When an O atom (bonded to 1 In, 1 Ga and 1 Zn at 1.85 to 2.21 Å) in amorphous indium gallium zinc oxide with an atomic ratio of In:Ga:Zn = 1:2:1 (non-defective cell, melt-quench realization 7) is calculated with r²SCAN (remark: such values missed their lab check; a learned potential made the glass), the quadrupole coupling C_Q of ¹⁷O is 5.18 MHz and the field-gradient asymmetry η is 0.76.

When an O atom (bonded to 4 In; 3.86 Å from the defect) at interstitial H (charge +1; as a hydroxyl; nearest metals Zn at 2.4 Å, In at 2.6 Å, Zn at 2.7 Å, In at 2.7 Å and In at 2.8 Å) in non-crystalline In-Zn oxide of metal composition In:Zn = 5:1 is calculated with r²SCAN (remark: such values missed their lab check; a learned potential made the glass), the quadrupole coupling C_Q of ¹⁷O is 1.12 MHz and the field-gradient asymmetry η is 0.75.

When an O atom (bonded to 2 In and 2 Zn; 3.31 Å from the defect) at an O vacancy (charge +2; the missing O was bonded to 1 Ga and 3 Zn; nearest metals Zn at 1.7 Å, Zn at 2.4 Å, Ga at 2.4 Å, Zn at 3.0 Å and Ga at 3.3 Å) in amorphous In-Ga-Zn oxide (In:Ga:Zn = 1:1:2) is calculated with r²SCAN (remark: such values missed their lab check; a learned potential made the glass; includes a lasting rearrangement of the glass; the sign means little, as η is near 1), the quadrupole coupling C_Q of ¹⁷O is 1.15 MHz and the field-gradient asymmetry η is 0.92.

When an O atom (bonded to 4 Zn at 1.99 to 2.03 Å) in amorphous indium gallium zinc oxide with an atomic ratio of In:Ga:Zn = 2:1:3 (non-defective cell, melt-quench realization 6) is calculated with HSE06 on r2SCAN geometries (remark: such values missed their lab check; a learned potential made the glass), the quadrupole coupling C_Q of ¹⁷O is -2.98 MHz.

We ran r²SCAN on an O atom (bonded to 2 In and 1 Zn; to 2 In and 2 Zn without the defect; 2.77 Å from the defect) at interstitial H (charge +1; as a hydroxyl; nearest metals Zn at 2.4 Å, Zn at 2.5 Å, Zn at 2.5 Å, In at 2.6 Å and In at 2.7 Å) in amorphous In-Ga-Zn oxide (In:Ga:Zn = 5:1:3) (remark: such values missed their lab check; a learned potential made the glass; the structure isn't a minimum in HSE06; includes a lasting rearrangement of the glass) and found that its quadrupole coupling C_Q of ¹⁷O is 4.35 MHz and its field-gradient asymmetry η is 0.65.

When an O atom (bonded to 2 In and 1 Ga at 1.93 to 2.12 Å) in amorphous indium gallium zinc oxide with an atomic ratio of In:Ga:Zn = 2:3:1 (non-defective cell, melt-quench realization 6) is calculated with HSE06 on r2SCAN geometries (remark: such values missed their lab check; a learned potential made the glass), the quadrupole coupling C_Q of ¹⁷O is 3.40 MHz.

When an O atom (bonded to 1 In and 3 Zn; 3.11 Å from the defect) at an O vacancy (charge +2; the missing O was bonded to 1 In and 3 Zn; nearest metals Zn at 2.0 Å, Zn at 2.2 Å, Zn at 2.5 Å, In at 2.6 Å and In at 3.3 Å) in non-crystalline In-Zn oxide of metal composition In:Zn = 1:5 is calculated with r²SCAN (remark: such values missed their lab check; a learned potential made the glass), the quadrupole coupling C_Q of ¹⁷O is -1.65 MHz and the field-gradient asymmetry η is 0.59.

We ran r²SCAN on an O atom (bonded to 3 In and 1 Zn; 2.73 Å from the defect) at an O vacancy holding two H (charge +2; as one H on metal and a hydroxyl; the missing O was bonded to 2 In and 2 Zn; nearest metals Zn at 2.2 Å, In at 2.2 Å, Zn at 2.3 Å, In at 2.6 Å and In at 2.9 Å) in non-crystalline In-Zn oxide of metal composition In:Zn = 2:1 (remark: such values missed their lab check; a learned potential made the glass; includes a lasting rearrangement of the glass) and found that its quadrupole coupling C_Q of ¹⁷O is 1.59 MHz and its field-gradient asymmetry η is 0.72.

We ran HSE06 on r2SCAN geometries on an O atom (bonded to 4 In; 2.90 Å from the defect) at interstitial H (charge +1; as a hydroxyl; nearest metals In at 2.5 Å, In at 2.7 Å, In at 2.7 Å, In at 2.8 Å and In at 2.9 Å) in non-crystalline In-Ga oxide of metal composition In:Ga = 2:1 (remark: such values missed their lab check; a learned potential made the glass) and found that its quadrupole coupling C_Q of ¹⁷O is 2.02 MHz.

We ran r²SCAN on an O atom (bonded to 1 In and 2 Ga; 3.82 Å from the defect) at interstitial H (charge +1; as a hydroxyl; nearest metals Ga at 2.5 Å, In at 2.6 Å, Ga at 2.6 Å, In at 2.6 Å and Ga at 2.7 Å) in non-crystalline In-Ga oxide of metal composition In:Ga = 1:5 (remark: such values missed their lab check; a learned potential made the glass) and found that its quadrupole coupling C_Q of ¹⁷O is 5.98 MHz and its field-gradient asymmetry η is 0.11.

We ran HSE06 on r2SCAN geometries on an O atom (bonded to 1 In, 1 Ga and 1 Zn; to 2 In, 1 Ga and 1 Zn without the defect; 3.22 Å from the defect) at an O vacancy (charge +2; the missing O was bonded to 2 In and 2 Zn; nearest metals In at 2.2 Å, Zn at 2.5 Å, Zn at 2.5 Å, Zn at 2.9 Å and Zn at 3.2 Å) in amorphous In-Ga-Zn oxide (In:Ga:Zn = 5:1:6) (remark: such values missed their lab check; a learned potential made the glass; includes a lasting rearrangement of the glass) and found that its quadrupole coupling C_Q of ¹⁷O is 5.70 MHz.

We ran HSE06 on r2SCAN geometries on an O atom (bonded to 1 In and 3 Zn; 2.69 Å from the defect) at interstitial H (charge +1; as a hydroxyl; nearest metals Zn at 2.3 Å, Zn at 2.5 Å, Zn at 2.5 Å, Zn at 2.5 Å and In at 2.6 Å) in non-crystalline In-Zn oxide of metal composition In:Zn = 1:3 (remark: such values missed their lab check; a learned potential made the glass) and found that its quadrupole coupling C_Q of ¹⁷O is 3.30 MHz.